DFT results

When an O atom (bonded to 3 In and 1 Zn; 2.69 Å from the defect) at an O vacancy (charge 0; the missing O was bonded to 3 In and 1 Ga; nearest metals In at 1.7 Å, Ga at 1.8 Å, In at 2.4 Å, In at 2.6 Å and Zn at 3.3 Å) in amorphous InGaZnO$_{4}$ with a low mass density of 5.53 g cm⁻³ is calculated with HSE06 on r2SCAN geometries (remark: such values missed their lab check; a learned potential made the glass; the sign means little, as η is near 1), the C_Q(¹⁷O) is -2.65 MHz.